Simulation summary

Q: What does r2SCAN+rVV10 give for C₁₂H₁₀Cl₂NNaO₅ in P1̄, no. 2?
A: The second-order elastic constant C11 is 29.4 GPa, the second-order elastic constant C12 is 18.3 GPa, the second-order elastic constant C13 is 18.0 GPa, the second-order elastic constant C22 is 21.0 GPa, the second-order elastic constant C23 is 14.5 GPa and the second-order elastic constant C33 is 48.4 GPa.

Q: What does DFT-r2SCAN give for zirconium pyroarsenate in P2₁/c, no. 14?
A: The K/G is 0.64, the speed of sound (longitudinal) is 3.71 km/s, the v_t is 2.64 km/s, the Debye-averaged speed of sound is 2.86 km/s, the T_Debye is 338 K and the minimum lattice contribution to the thermal conductivity is 0.79 W/m·K.

Task: estimate the r2SCAN+rVV10 result for C₁₀H₁₈Cl₄N₄O₂W in C2/c, no. 15.
Answer: formation energy per atom -0.31 eV/atom

Task: estimate the DFT-r2SCAN result for Y16Mg3Rh4Al in R3m.
Answer: mean Bader basin volume V_Bader of Y 22.8 Å3, mean Bader basin volume V_Bader of Mg 28.0 Å3, mean Bader basin volume V_Bader of Rh 36.4 Å3 and mean Bader basin volume V_Bader of Al 48.3 Å3

Q: What does DFT-r2SCAN give for YMg₃Zn₈ in P3m1, no. 156?
A: The product of resistivity and electron mean free path along the least favourable axis is 21.0 ×10⁻¹⁶ Ω m².

Q: What does r2SCAN + SOC give for Cr₅Ge₃B in P6₃/mcm, no. 193?
A: The magnetocrystalline anisotropy constant is 0.19 MJ/m³, the magnetic anisotropy ΔE is 0.026 meV per magnetic atom, the anisotropy field is 0.59 T, the magnetic hardness parameter κ is 0.61, the theoretical maximum energy product is 127 kJ/m³ and the spin contribution to the magnetization is 0.80 T.

Task: estimate the DFT-r2SCAN result for Pd₅Si₃ in C2/c, no. 15.
Answer: interband part of Im ε(ω) at a photon energy of 0.5 eV 73, interband part of Im ε(ω) at a photon energy of 0.75 eV 44, interband part of Im ε(ω) at a photon energy of 1 eV 32, interband part of Im ε(ω) at a photon energy of 1.25 eV 26, interband part of Im ε(ω) at a photon energy of 1.5 eV 22 and interband part of Im ε(ω) at a photon energy of 2 eV 18

Task: estimate the DFT-r2SCAN result for YPd₄In₈ in I4/mmm, no. 139.
Answer: unscreened plasma frequency 4.45 eV, root-mean-square Fermi velocity 6.97 ×10⁵ m/s, ρλ 18.9 ×10⁻¹⁶ Ω m², min. plasma freq. 4.32 eV, largest principal value of ω_p 4.50 eV and ρλ product along the best axis 17.4 ×10⁻¹⁶ Ω m²

Q: What does r2SCAN+rVV10 give for BiInS₂ in P2₁/m, no. 11?
A: The Fermi-level DOS projected onto Bi 6s orbitals (per eV per Bi atom) is 0.00, the Fermi-level DOS projected onto Bi 6p orbitals (per eV per Bi atom) is 0.033, the Fermi-level DOS projected onto In 5s orbitals (per eV per In atom) is 0.00, the Fermi-level DOS projected onto In 5p orbitals (per eV per In atom) is 0.00 and the Fermi-level DOS projected onto S 3p orbitals (per eV per S atom) is 0.003.

Q: What does DFT-r2SCAN give for HfPd8Sn2 in C2/m?
A: The Fermi-level DOS projected onto Hf 5d orbitals (per eV per Hf atom) is 0.72, the Fermi-level DOS projected onto Pd 4d orbitals (per eV per Pd atom) is 0.26, the Fermi-level DOS projected onto Sn 5s orbitals (per eV per Sn atom) is 0.12 and the Fermi-level DOS projected onto Sn 5p orbitals (per eV per Sn atom) is 0.49.

Q: What does DFT-r2SCAN give for Ca4PdPt2Ag in R-3m?
A: The unscreened plasma frequency is 4.41 eV, the root-mean-square Fermi velocity is 8.05 ×10⁵ m/s, the ρλ is 21.2 ×10⁻¹⁶ Ω m², the min. plasma freq. is 4.41 eV, the largest principal value of ω_p is 4.42 eV and the ρλ product along the best axis is 21.0 ×10⁻¹⁶ Ω m².

Q: What does DFT-r2SCAN give for HoNi₁₀Si₂ in P4/nmm, no. 129?
A: The interband part of Im ε(ω) at a photon energy of 3 eV is 12 and the interband part of Im ε(ω) at a photon energy of 5 eV is 5.9.

Task: estimate the DFT-r2SCAN result for Sr₃Sc₂In₉ in Immm, no. 71.
Answer: optical reflectivity R at 450 nm 56 %, optical reflectivity R at 550 nm 56 %, optical reflectivity R at 633 nm 56 % and optical reflectivity R at 650 nm 56 %

Task: estimate the DFT-r2SCAN result for K₄(H₃AsO₄)(HSO₄)₂(SO₄) in P1̄, no. 2.
Answer: electron effective mass m* 1.10 mₑ

Task: estimate the DFT-r2SCAN result for InNbF₆ in R3̄, no. 148.
Answer: ab-plane effective electron mass 9.5 mₑ and effective electron mass in the c direction 6.7 mₑ

Q: What does r2SCAN+rVV10 give for C₁₀H₁₀Cl₂N₆O in P1̄, no. 2?
A: The hole effective mass at 26° from [110] is 18 mₑ and the hole effective mass at 10° from [011̄] is 23 mₑ.

Task: estimate the DFT-r2SCAN result for AgIn₂Sn in P3̄m1, no. 164.
Answer: volume-normalized absorption cross section of a small nanosphere in water (400–700 nm) 9.7 μm²/μm³ and volume-normalized absorption cross section of a small nanosphere in water (700–1350 nm) 1.9 μm²/μm³

Q: What does DFT-HSE06 give for Li₃Sc₂VO₆ in P1̄, no. 2?
A: The calculated smallest direct gap is 3.00 eV.

Q: What does DFT-r2SCAN give for YSc₅Ga₆ in Immm, no. 71?
A: The interband part of Im ε(ω) at a photon energy of 3 eV is 16 and the interband part of Im ε(ω) at a photon energy of 5 eV is 8.5.

Task: estimate the r2SCAN+rVV10 result for Sr₂RhGe in R3m, no. 160.
Answer: ε′(633 nm) -2.9 and Im(ε) at 633 nm 6.1

Q: What does DFT-r2SCAN give for ScIr₆Ga₅ in Cmmm, no. 65?
A: The unscreened plasma frequency is 3.69 eV, the root-mean-square Fermi velocity is 5.10 ×10⁵ m/s, the ρλ is 22.7 ×10⁻¹⁶ Ω m², the min. plasma freq. is 3.41 eV, the largest principal value of ω_p is 4.07 eV and the ρλ product along the best axis is 20.6 ×10⁻¹⁶ Ω m².

Q: What does DFT-r2SCAN give for La₃Rh₂Cu₄ in C2/m, no. 12?
A: The product of resistivity and electron mean free path along the least favourable axis is 34.3 ×10⁻¹⁶ Ω m².

Q: What does DFT-r2SCAN give for Ag₂InF₆ in P2₁/c, no. 14?
A: The magnetic moment per atom is 0.11 Bohr magnetons per atom.

Task: estimate the r2SCAN+rVV10 result for NaTl₂US₄ in P2/m, no. 10.
Answer: mean atomic volume 25.6 Å³ per atom